[r2SCAN on r2SCAN+rVV10 geometries] bare Cu(110), adsorbed product of the step N2H4 → NHNH2* + H* (N2H4 dissociates at a bond to H), coverage 0.93 per nm² (remark: the product may have lower forms): work function after adsorption = 3.73 eV
[r2SCAN on r2SCAN+rVV10 geometries] clean (111) surface of aluminum, intact adsorbed CF2, adsorbed at an areal density of 0.91/nm² (remark: at best metastable, as a reacted form is lower): work function after adsorption = 4.54 eV
[r2SCAN on r2SCAN+rVV10 geometries] clean (0001) surface of ruthenium, adsorbed product of the step AlMe2* → AlMe* + Me* (earlier: AlMe3 monomer dissociates at its bond to Me), adsorbed at an areal density of 0.99/nm² (remark: one Me had left the Al atom beforehand, which the equation doesn't show; the product may have lower forms): work function after adsorption = 3.93 eV